First-principles data

crystal; symmetry; case; theory; remark; result
polar orthorhombic hafnia; Pca21; La-for-Hf substitution neighboring a H interstitial, charge -1, spin 1/2, about C1 symmetry, nucleus: Hf with 7 O at 2.02 to 2.26 Å, 4.28 Å from the atom with the most spin; r²SCAN on HSE06 geometries; "this charge is never the stable one; the electron may be partly the host's own"; Voronoi spin population of the atom 0.007 electrons
amorphous In-Ga-Zn oxide (In:Ga:Zn = 2:1:1); -; "O atom (bonded to 3 In; 3.14 Å from the defect) at an O vacancy with one H 3.4 Å away (charge -1; as H on metal; the missing O was bonded to 3 In and 1 Zn; the metals nearest to the vacant site are Ga at 1.6 Å, In at 1.7 Å, In at 2.4 Å, Zn at 3.0 Å and In at 3.6 Å)"; LAK on r²SCAN geometries; "such values missed their lab check; a learned potential made the glass; metals trap two of the electrons, and in HSE06 such forms are almost never as stable as charge +1"; ¹⁷O quadrupolar coupling constant C_Q 3.60 MHz